Calculated properties

compound & symmetry & case & method & remark & result & experimental value \\
\hline
chalcopyrite GaAgSe2 & I-42d, no. 122 & Hg_Ag, 1-in-10 replacement & PET-MAD-S 1.6+D3(BJ) (machine-learned potential) & - & substitution energy 0.38 eV & - \\
beryllium mercury sulfide BeHg3S4 & P-43m, no. 215 & - & PBEsol & - & energy of formation -0.40 eV/atom & - \\
WVGeSi3 & P4mm, no. 99 & - & rMS-RPBEl & - & calculated band gap 0.00 eV & - \\
beryllium cadmium tin arsenide BeCdSn2As4 & I-4, no. 82 & (100) surface plane, d_slab = 14.5 Å & r2SCAN & - & ionization energy 4.92 eV & - \\
niobium vanadium sulfide NbV3S12 & P1, no. 1 & - & vdW-DF2 & - & net moment 0.05 μB/atom & - \\
copper mercury fluoride CuHgF5 & P-1, no. 2 & neutral Hg_Cu, 28 atoms per supercell & PBEsol & doubtful: the moment doesn't fit the electron count, so bands are partly filled on this k-mesh & net spin moment of the cell 1.821 μB; largest spin moment on one atom 0.848 μB & - \\
potassium sulfide KS & P-62m, no. 189 & - & r2SCAN & - & lattice constant a 8.508 Å; lattice constant c 5.840 Å & a = 8.49, c = 5.84 Å (Na2O2 type, X-ray diffraction) \\
ZrTiSi4 & Pmma & (100) surface, 3.6 Å film & r2SCAN+D3(BJ) & doubtful & density of states within about 0.2 eV of the Fermi level 0.459 states/eV per atom & - \\